DFT results

- In2Ga4Te3SSe2 (Cm): rev-vdW-DF2 (remark: doubtful: it includes the strain energy of another functional's geometry) energy of mixing ΔE_mix (reference states: InGa2Te2Se and InGa2S2Se, both in space group Cm) 14.54 meV per atom